DFT results

formula & symmetry & case & theory & remark & calculated band gap [eV] \\
\hline
CuPdHfSi2 & I-4m2, #119 & - & HSE12s & - & 0.00 \\
ordered Sn0.8Ge0.2Te & I4, #79 & (100) surface plane, film thickness 19.7 Å & HSE & - & 0.94 \\
SrPdGa2 & R-3m & - & r2SCAN-L & - & 0.00 \\
Ag2SbTe2Se & Cmc21 & (110) surface, 12.4 Å film & HSE & - & 0.00 \\
ordered Mg1.5Zn1.5La & R3m, #160 & (11-20) surface plane, film thickness 10.0 Å & HSE & - & 0.00 \\
In4Ag3CuTe8 & R3m, #160 & - & HSE & - & 0.00 \\
MgRh3In2 & P-3m1 & - & GGA-PBEsol & - & 0.00 \\
InHBr & C2/m, #12 & (001) surface plane, film thickness 13.4 Å & optB88-vdW & - & 2.29 \\
BaAu3Ga2 & P6/mmm & - & r2SCAN+D4 & - & 0.00 \\
Y6AsBi5 & C2/m & - & TM & - & 0.00 \\
Ca3SiO4Br2 & P-1 & - & HSE & - & 5.78 \\
Ge2TiSiO8 & Pmmm, #47 & - & DD-r2SCANH & - & 3.72 \\
ordered Cd0.6Zn0.4Se0.2Te0.8 & Imm2, #44 & (010) surface plane, film thickness 4.4 Å & HISS & - & 2.71 \\
Ir3Si & I4/mcm & - & r2SCAN+SOC & - & 0.00 \\
RbTlS & C2/m & (110) surface, 8.4 Å film & GW (G₀W₀@r2SCAN) & - & 3.02 \\
ZrSr2O4 & Pbam, #55 & (010) surface plane, film thickness 5.1 Å & HSE & - & 3.78 \\
Sn4CoMn & I422, #97 & (100) surface plane, film thickness 9.6 Å & HSE & - & 0.00 \\
rubidium nickel tribromide (RbNiBr3) & P63/mmc, #194 & (10-10) surface plane, film thickness 6.3 Å & PBEsol+SOC & not the ground state & 0.73 \\
MoCu2Se4 & P-42m, #111 & two-dimensional structure, N = 2 layers & HSE & - & 1.64 \\
Cu7Rh3 & C2/m, #12 & - & HISS & - & 0.00 \\
Co2RhSc3 & P4/mmm, #123 & (101) surface plane, film thickness 5.9 Å & HSE & - & 0.00 \\
MoZrO4 & Cmmm, #65 & (100) surface plane, film thickness 6.7 Å & HSE & doubtful & 1.06 \\
Mo2V3Nb2 & R-3m, #166 & (0001) surface plane, film thickness 12.5 Å & r²SCAN & - & 0.00 \\
AgPt2Mg4 & R-3m, #166 & (10-11) surface plane, film thickness 11.5 Å & r²SCAN & - & 0.00 \\